Computed values

| formula | system | functional | remark | electric quadrupole coupling constant C_Q of the O-17 nucleus [MHz] | quadrupolar asymmetry parameter η_Q |
|---|---|---|---|---|---|
| amorphous InGaZnO4 | O atom (bonded to 2 In and 1 Ga; 3.97 Å from the defect) at an O vacancy (charge 0; the missing O was bonded to 3 In and 1 Ga; nearest metals In at 1.9 Å, In at 2.0 Å, In at 2.5 Å, Ga at 2.5 Å and Ga at 2.9 Å) | DFT (r2SCAN) | such values missed their lab check; a learned potential made the glass | 5.12 | 0.60 |